Computed values

1. Ba2Cu2Cd2Te5 (P1): hybrid DFT (HSE06) maximum first-shell bond length around cadmium 3.115 Å
2. CdHg<sub>4</sub>Se<sub>2</sub>Te<sub>3</sub> (#12), at 1.5 GPa: DFT (r2SCAN) maximum first-shell bond length around cadmium 2.912 Å, relative volume change -2.915 %
3. SnCd<sub>3</sub>SeTe<sub>3</sub> (#38): hybrid DFT (HSE06) maximum first-shell bond length around cadmium 2.987 Å
4. Cs<sub>4</sub>ZnCdSb<sub>2</sub>H<sub>2</sub> (#6), +1% [001] uniaxial strain: hybrid DFT (HSE06) maximum first-shell bond length around cadmium 1.868 Å
5. CdAsI (P21/m), -3% biaxial strain in the (001) plane: rVV10 maximum first-shell bond length around cadmium 2.838 Å, relative change in the (001) interplanar spacing 3.603 %
6. Pb<sub>4</sub>Cd<sub>2</sub>Se<sub>3</sub>Te<sub>3</sub> (#8), at 3 GPa: hybrid DFT (HSE06) maximum first-shell bond length around cadmium 3.084 Å, relative volume change -5.296 %
7. Mg<sub>2</sub>Cd<sub>2</sub>HgTe<sub>5</sub> (#8), +1% isotropic strain within the (001) plane: DFT (r2SCAN) maximum first-shell bond length around cadmium 2.851 Å, relative change in the (001) interplanar spacing -1.164 %
8. Hg<sub>2</sub>Cd<sub>3</sub>Se<sub>4</sub>Te (#44): DFT (r2SCAN) maximum first-shell bond length around cadmium 2.809 Å